Simulation summary

(OF2)(PF5) (space group P21) by hybrid DFT (HSE06) => calculated minimum direct band gap 5.92 eV
lead hexaboride (PbB6) (space group Pm-3m) by DFT (r2SCAN) => calculated minimum direct band gap 1.48 eV
LiMgBr3 (space group R-3) by hybrid DFT (HSE06) => calculated minimum direct band gap 5.59 eV
HgGe4Te5 (space group P3m1) by r²SCAN+rVV10 => calculated minimum direct band gap 0.90 eV
CrGeTaN4 (space group P4122) by hybrid DFT (HSE06) => calculated minimum direct band gap 1.51 eV
AuAlTe2 (space group Ibam) by hybrid DFT (HSE06) => calculated minimum direct band gap 1.41 eV
PbSnS2 (space group P21/m) by hybrid DFT (HSE06) => calculated minimum direct band gap 1.59 eV
NaZnSnSb (space group P21) by hybrid DFT (HSE06) => calculated minimum direct band gap 0.65 eV
Cs6CdTl6Pb6 (space group R-3) by hybrid DFT (HSE06) => calculated minimum direct band gap 0.84 eV, calculated E_g (with SOC) 0.69 eV
Si(SeO3)2 (space group P21/c) by DFT (r2SCAN) => calculated minimum direct band gap 4.72 eV, calculated E_g (with SOC) 4.63 eV
Co3Ga3O8 (space group R-3m) by hybrid DFT (HSE06) => calculated minimum direct band gap 3.22 eV, calculated E_g (with SOC) 3.19 eV
Ca2GeSe3 (space group Cm) by hybrid DFT (HSE06) => calculated minimum direct band gap 2.69 eV, calculated E_g (with SOC) 2.61 eV